Task: estimate the r²SCAN+rVV10 result for PbSnPo2 [R-3m].
Answer: net spin moment 0.00 μ_B/atom